Simulation summary

the cerium plutonium tantalum nitride Ce<sub>2</sub>PuTaN<sub>5</sub> (space group #36) was studied in r2SCAN, where its heat of formation equals -1.53 eV per atom. intermetallic Ru<sub>5</sub>RhGa<sub>6</sub> (space group #71) was studied in r2SCAN, where its heat of formation equals -0.41 eV per atom. RuRhInSn (space group Pmmm) was studied in r2SCAN, where its heat of formation equals -0.26 eV per atom. Within r2SCAN, intermetallic HfTiMn<sub>2</sub> (space group #225) is found to have a heat of formation of -0.04 eV per atom.